First-principles data

1. α-LiAlO2 (space group R-3m), neutral H interstitial, 28-atom cell, from the pure elements: DFT (PBEsol) E$_{f}$ 3.61 eV
2. trigonal ordered W$_{0.5}$Mo$_{0.5}$Se$_{0.5}$S$_{0.5}$Te (space group P3m1), neutral vacant S site (Va$_{\mathrm{S}}$) (next to 3 Mo), vs. pure elements, 36 atoms/cell: rev-vdW-DF2 E$_{f}$ 3.42 eV